Calculated properties

## ZrZn2Ge (#123)
DFT (PBEsol) results
elastic Debye temperature θD: 379.9 K

## Co2ZrGe2 (#139), (110) in-plane biaxial strain of -0.8%
DFT (PBEsol) results
remark: without LO-TO splitting
highest optical phonon frequency at Γ: 345 cm⁻¹

## Ca2Rh3Sb (#166)
DFT (r2SCAN) results
out-of-plane (c-axis) ρλ product: 15.65 10⁻¹⁶ Ω m²

## Ti2PtNiGe2 (#115)
DFT (r2SCAN) results
harmonic mean of the directional hole effective masses: 0.696 m₀

## Sc2SiS (#166)
hybrid DFT (HSE06) results
volume: 19.1 Å³ per atom

## CdHg4S5 (#82)
DFT (r2SCAN) results
volume: 25.9 Å³ per atom

## In2GaAs2Sb (P3m1), -0.8% uniaxial strain along [0001]
hybrid DFT (HSE06) results
DOS within ~0.2 eV of EF: 0.036 states/eV per atom

## CaY2SnO6 (R3), +4.5% biaxial strain in the (10-10) plane
DFT (PBEsol) results
E(ε) − E(0): 33.95 meV atom⁻¹
half-trace of the in-plane stress tensor (compression negative): 8.554 GPa